Simulation summary

BiIn<sub>3</sub>S<sub>6</sub> (space group P2<sub>1</sub>/m)
functional: py-sc-fermi, on r2SCAN+rVV10's energies with HSE06's band edges
log₁₀ N<sub>D</sub> (dissolved donors, cm⁻³): 19.7
common logarithm of the number of conduction electrons per cubic centimetre at 300 K: 9.6
E<sub>C</sub> − E<sub>F</sub> at 300 K: 0.58 eV

brownmillerite Sr<sub>2</sub>In<sub>2</sub>O<sub>5</sub>, put: donor, on: anion, density: saturated, kelvin: 300, level: hse06
functional: py-sc-fermi, on HSE06's dopant levels and band edges
log₁₀ N<sub>D</sub> (dissolved donors, cm⁻³): 17.3